DFT results

Ta(NH₂)(HI)I₂(ads) → Ta(NH₂)I₂(ads) + HI(ads) on ε-TaN(101̄1) (N termination) / optB88-vdW//rev-vdW-DF2 (remark: this method puts whole depositions too far uphill) / reaction energy with each species adsorbed separately: -0.63 eV
wurtzite ZnO with 58.3% Mg on the cation sublattice, zero external stress, random alloy modelled by one Mg₂₈Zn₂₀O₄₈ SQS, no domain walls / DFT-LDA (remark: not checked against measurements) / C11: 209 GPa / C12: 121 GPa / C13: 110 GPa / C33: 177 GPa / C44: 47 GPa